Computed values

compound & symmetry & expt. & functional & result \\
\hline
Cu$_{4}$LuBa & P6/mmm, No. 191 & - & r2SCAN & volume 21 Å³/atom \\
1T-titanium diselenide & - & density 5.26 g/cm³ (hexagonal) & rev-vdW-DF2 & density 5.31 g/cm³; states at Fermi level 0.31 per eV per atom \\
AlLiGe & P4/nmm, No. 129 & - & r2SCAN & formation energy -0.3 eV/atom \\
indium ejected from its site in the GaAs lattice & - & - & VASP (LDA) & displacement threshold 11.0 eV; least electron energy that displaces 409 keV; barrier against return 0.373 eV; pair's relaxation volume -5.06 Å³ \\